First-principles data

At the r2SCAN+rVV10 level, an AlGaAs₂(112) [P-4m2] [zincblende (110)]/InGaP₂(112) [P-4m2] [zincblende (110)] junction, lattice match 2 (remark: not checked against measurements) shows a valence offset (film less substrate) of 0.10 eV and a conduction offset (film less substrate) of 0.09 eV.
At the HSE06 + spin-orbit coupling level, the interface of GaP with Al₀.₅₆₂₅Ga₀.₄₃₇₅As₀.₂₅P₀.₇₅ (substrate: GaP(001)) shows an electron barrier from the first layer into the second of -0.339 eV, a hole barrier from the first layer into the second of 0.106 eV, a calculated first layer's gap of 2.218 eV and a calculated second layer's gap of 1.984 eV.
At the r2SCAN+rVV10 level, the Ga(010)–S-terminated Ti₂SC(0001) interface shows a work of separation of 1.53 J/m², a work of adhesion (at most twice the metal's surface energy) of 1.53 J/m², a contact angle of 81 degrees and a spacing of 2.16 Å.
According to r2SCAN+rVV10, the Ni(001)–Pd₂Si(11−21) interface has a spacing of 1.57 Å.
At the DFT (r2SCAN) level, As_Ge or As_Si substitutional defect at the NiSi₀.₅Ge₀.₅(10-1)/Si₀.₅Ge₀.₅(111) interface (1.88×10¹⁴/cm²) (remark: an idealized interface; this method failed its lab check) shows a segregation energy (from the interior of Si0.5Ge0.5) of -1.11 eV, a segregation energy (from the interior of NiSi0.5Ge0.5) of -0.63 eV, a partition energy (inside NiSi0.5Ge0.5 less inside Si0.5Ge0.5) of -0.48 eV and a shift of the electron barrier (doped less clean) of 0.04 eV.
At the r2SCAN+rVV10 level, a TiO₂(112) [I4₁/amd]/Bi₂GeO₅(100) [Cmc2₁] junction shows a work of separation of 1.30 J/m², a shortest distance across of 2.08 Å and an interface dipole of 0.78 eV.
According to hybrid DFT (HSE06), an AlInAs₂(100) [P-4m2] [zincblende (110)]/CuI(110) [F-43m] junction (remark: not checked against measurements) has a valence offset (film less substrate) of 0.14 eV and a conduction offset (film less substrate) of -1.00 eV.
According to DFT (r2SCAN), the La₃Se₄/Ge(001) interface has an interface energy of 0.74 J/m².